Formula & Symmetry & System & Theory & Remark & Result \\
\hline
adsorbate-free InP(110) & - & etch step *PH2 + *PH → *P + PH3(g) (PH3 forming from PH2 and a neighbouring PH; once the site has reacted with 3 HF), 1.47 nm^2 surface supercell & RPBE//r2SCAN+rVV10 & not checked against measurements; a better way to the gas may need less; the reference surface relaxed to a lower form & desorption energy of the gaseous product 0.51 eV \\
Al–O bond cleavage in AlF2(H2O)-OAl(OH)2(H2O) (a cluster model of Al2O3) by HF2⁻ in aqueous solution & - & with 3 extra explicit water molecules and 1 M etchant, route where the new group first attaches to the metal & ωB97M-V/C-PCM//B3LYP-D4 & this method missed its lab check; the change with temperature is unreliable; the metal has fewer neighbors than in many solids, so may react far more easily than its film; the metal may hold too few waters; ωB97M-V's barriers on metals are below measured ones; forms with a further bridge, which can be much lower, were left out & log10 of the Eyring rate per bond in s⁻¹ (80 °C, 1 mol/L of etchant) 7.5 \\
H/Si(100)-(2×1) with H-Si-Si-H dimers & - & etch step H2O2(g) → H2O (near the surface, with no covalent bond to it) + O (on the site's neighbour Si and the site's own Si), with the surface's Si-Si (the named bond) parted (the first reaction of H2O2 near the Si-Si back bond of (*Si)2(*SiH)Si(OH)), supercell cross-section 1.18 nm² & rev-vdW-DF2//r2SCAN+rVV10 & not checked against measurements & adsorption energy before reaction (negative if bound) -0.48 eV; reaction energy (from the separated reactants to the product) -5.03 eV \\
gaseous Zn(OH)(hfac) & - & name: (hexafluoroacetylacetonato)(hydroxo)zinc & binary-encounter-Bethe (BEB) theory on G0W0 levels//ωB97X-D3(BJ) & not checked against measurements & electron-impact ionization rate coefficient (Maxwellian electrons, kT = 2 eV) 1.8e-16 m³/s; electron-impact ionization rate coefficient (Maxwellian electrons, kT = 3 eV) 1.8e-15 m³/s; electron-impact ionization rate coefficient (Maxwellian electrons, kT = 5 eV) 1.5e-14 m³/s; electron-impact ionization rate coefficient (Maxwellian electrons, kT = 10 eV) 1e-13 m³/s \\
baddeleyite-type HfO2 & - & Si–W defect pair (Si_Hf–W_Hf), charge 0, spin 1, about C1 symmetry, nucleus: Si with 4 O at 1.65 to 1.72 Å, part of the defect, 3.65 Å from the atom with the most spin & DD-PBE0 on HSE06 geometries & the isotropic part lacks core polarization & isotropic ²⁹Si hyperfine coupling a -10.4 MHz; axial ²⁹Si hyperfine coupling b (A∥ = a + 2b) -0.58 MHz \\
amorphous In-Zn-O with In:Zn = 1:2 & - & O atom (bonded to 2 In and 2 Zn; 4.00 Å from the defect) at interstitial H (charge -1; as a hydroxyl; nearest metals Zn at 2.3 Å, Zn at 2.5 Å, In at 2.6 Å, In at 2.6 Å and In at 2.8 Å) & HSE06 on r2SCAN geometries & such values missed their lab check; a learned potential made the glass; it may ionize in a larger cell; metals trap two of the electrons, and in HSE06 such forms are almost never as stable as charge +1; includes a lasting rearrangement of the glass; the sign means little, as η is near 1 & quadrupole coupling C_Q of ¹⁷O -2.04 MHz \\
protonolysis reaction Ru(OH)2Cl2(g) + H2O(g) → Ru(OH)3Cl(g) + HCl(g) & - & - & transition-state theory with Eckart tunneling on ωB97M-V//ωB97X-D3(BJ) & this method missed its lab check on rates; overstated, as the saddle lies below the reactants & log10 of the rate constant in cm³ molecule⁻¹ s⁻¹ (100 °C, high-pressure limit) -13.0; log10 of the rate constant in cm³ molecule⁻¹ s⁻¹ (200 °C, high-pressure limit) -13.1; log10 of the rate constant in cm³ molecule⁻¹ s⁻¹ (300 °C, high-pressure limit) -13.2; log10 of the rate constant in cm³ molecule⁻¹ s⁻¹ (400 °C, high-pressure limit) -13.3 \\
a-SiO2 surface, OH coverage 4.1 nm⁻² & - & etch step (*O)2Si(OH)2 + HF(g) + NH3(g) → (*O)2SiF(OH) + H2O(g) + NH3(g) (HF replacing OH, with NH3 as the proton's relay), starting geometry around one Si atom: Si-O bonds of 1.60, 1.63, 1.64 and 1.64 Å, in a cell of 1.45 nm² & RPBE//r2SCAN+rVV10 & not checked against measurements; one patch of a glass that a learned potential made; one site of one small amorphous model; the surface is metastable, as it has a lower form & reaction energy (from the separated reactants to the separated products) -0.27 eV; reaction energy (from the separated reactants to the separated products, at the best site found) -0.41 eV; reaction energy (from the separated reactants to the adsorbed products, before desorption) -0.18 eV; desorption energy of both gaseous products -0.09 eV \\
Ge impurity at the Σ5 (210)[001] symmetric tilt grain boundary in face-centered cubic Ir & - & one impurity atom per 0.83 nm² & GGA-PBEsol & the same calculation in r2SCAN missed its lab check & segregation energy from a substitutional site in bulk Ir (negative if bound) (most stable site) -1.25 eV \\
SiC & F-43m & W_Si substitutional defect at a 90° Shockley partial with Si core, Burgers vector 1/6⟨112⟩, line along ⟨110⟩, glide plane (111), core structure: glide set, with the double-period reconstruction, one defect per 12.3 Å of line & r²SCAN & - & distance from W to its nearest atom (in the bulk, charge +1) 1.99 Å; Löwdin charge of W (in the bulk, charge +1) 1.16 e; Hirshfeld moment of W (in the bulk, charge +1) 0.67 μB \\
exchange reaction MoH(O)2Cl(g) + BH3(g) → MoH2(O)2(g) + BH2Cl(g) & - & - & collision-limit rate theory on ωB97M-V//ωB97X-D3(BJ) & not checked against measurements; no saddle was found, and the real rate may be far lower; the pair may be trapped as a complex & log10 of an upper bound on the reaction probability per collision (100 °C, high-pressure limit) -6.5; log10 of an upper bound on the reaction probability per collision (200 °C, high-pressure limit) -5.1; log10 of an upper bound on the reaction probability per collision (300 °C, high-pressure limit) -4.2; log10 of an upper bound on the reaction probability per collision (400 °C, high-pressure limit) -3.6 \\
protonolysis reaction Mo(NH2)2Cl2(g) + NH3(g) → Mo(NH2)3Cl(g) + HCl(g) & - & - & r2SCAN-D4//ωB97X-D3(BJ) & the same calculation in ωB97M-V missed its lab check on transition metals' reaction enthalpies & reaction enthalpy at 298 K 76.6 kJ/mol \\
isolated Fe adatom on single-layer MoSe2 & - & - & r2SCAN+rVV10 & - & distance to the nearest Se atom (at its lowest site) 2.26 Å; height above the clean surface's outermost atom (at its lowest site) 1.01 Å; Bader charge (at its lowest site) 0.57 e; magnitude of its Hirshfeld spin moment (at its lowest site) 2.48 μB \\
β-Si3N4 & - & P-on-N substitution (P_N), 6h N site, charge -2, P relaxed off-centre, no free-carrier scattering, direction-averaged & r2SCAN + T-matrix and Boltzmann transport & this method missed its lab check on dopants that give free carriers; the defect's scattering is probably a little low; this method makes the pure crystal's conductivity far too high; a defect's relative effect may be much too large & threshold defect concentration (lowering the lattice thermal conductivity at 300 K by 10%) 3.6e+18 cm⁻³; threshold defect concentration (lowering the lattice thermal conductivity at 300 K by 50%) 5.3e+19 cm⁻³ \\
carbon interstitial (C_i) in the vicinity of the SiO2–4H-SiC(1-100) interface & - & d = 6.2 Å into 4H-SiC (interface 2), q = +2: 1 C + 2 Si bonded, q = -2: 4 Si bonded & HISS & one site in one model; its depth differs with its charge; the same calculation in HSE06 missed its lab check & transition level above valence band of 4H-SiC (0/-1) 2.82 eV \\
bare Al(111) surface & - & ordered monolayer of the alkyne C10H18 (R-C≡CH → RCC* + ½ H2, R = octyl), Γ = 4.15 molecules nm⁻², 2/cell & rev-vdW-DF2 & this kind of calculation missed its lab check & monolayer thickness (from the uncoated surface's top atom to the molecules', not counting H) 9.6 Å \\
atomistic model 3 of SiO2 on the (001) surface of silicon & - & Si vacancy with added 3 H (charge 0; spin moment 1 μB; 3.3 Å into the Si from the interface; nearest its centre are H at 1.1 Å, H at 1.2 Å and H at 1.2 Å) in a stack & PBEsol on HSE06 geometries & atoms' shifts narrowly missed their lab check; one small model of the interface & initial-state O 1s binding-energy shift caused by the defect (one atom 4.3 Å from the defect's centre) 0.00 eV; initial-state Si 2p binding-energy shift caused by the defect (one atom 4.4 Å from the defect's centre) 0.03 eV; initial-state Si 2p binding-energy shift caused by the defect (one atom 4.6 Å from the defect's centre) 0.01 eV \\
TaCl5 adsorbed on a free monolayer of WSe2 & - & coverage 0.66 per nm², intact & r2SCAN+rVV10 & - & shortest nonbonded distance from adsorbate Ta to surface Se 3.78 Å; largest change in Ta-Cl bond length on adsorption 0.042 Å \\
IrSi & Pnma & Cu on Si's site, rich limits set by the pure elements or spontaneous vacancies, ignoring other compounds & PBEsol on r2SCAN geometries & not checked against measurements & solution energy (Ir-rich, Cu from bulk Cu) 1.18 eV; solution energy (Si-rich, Cu from bulk Cu) 2.63 eV \\
NbB2 & P6/mmm & Mn-on-Nb substitution (Mn_Nb) & PBEsol on r2SCAN geometries & not checked against measurements & solution energy (against bulk Mn and bulk Nb) 1.69 eV \\
gas-phase dissociation Ru(NH2)(hfac)(CO)2⁺ → Ru(NH2)(hfac)(CO) + CO⁺ & - & hfac: hexafluoroacetylacetonato & ωB97M-V//ωB97X-D3(BJ) & not checked against measurements; a ground state's spin is unsure & dissociation energy at 0 K 7.61 eV \\
low-density amorphous InGaZnO4 (mass density 5.24 g/cm³) containing an Cl_i defect & - & at a site where it rests at charge -1 as a chloride ion, with Cl bonded to In at 2.60 Å, Fermi level at the conduction band minimum, against ½Cl2 & HSE06 (relaxed in HSE06) & a learned potential made the glass; not checked against measurements; one site in one model & formation energy (charge -1) -1.20 eV \\
Si2CN4 & Aea2 & Cr on C's site & G0W0 from r2SCAN + r2SCAN relaxation energies & less sure for a partly filled d or f shell; the host's gap may be too narrow; not converged with the cell's size; not checked against measurements & transition level above valence band (+2/+1) 1.00 eV \\
amorphous Ga-Zn-O with Ga:Zn = 1:2 & - & O atom (neighbours Ga at 1.78 Å (which has 4 O), Zn at 1.91 Å (4 O), Zn at 1.94 Å (5 O); 3.29 Å from the defect) at an O vacancy holding one H (charge -1; as H on metal; the missing O was bonded to 2 Ga and 1 Zn; nearest metals Zn at 1.8 Å, Ga at 1.9 Å, Ga at 2.1 Å, Zn at 2.7 Å and Ga at 3.4 Å) & HSE06 on r2SCAN geometries & such values missed their lab check; a learned potential made the glass; metals trap two of the electrons, and in HSE06 such forms are almost never as stable as charge +1 & quadrupole coupling C_Q of ¹⁷O 4.31 MHz; field-gradient asymmetry η 0.64 \\